Computed values

Crystal & Symmetry & Case & Method & Energy relative to the unstrained cell [meV/atom] & Mean in-plane stress, positive in tension [GPa] \\
\hline
monoclinic As2GaIn2P & Cm & +1% isotropic strain within the (001) plane & DFT (LDA) & 1.706 & 1.076 \\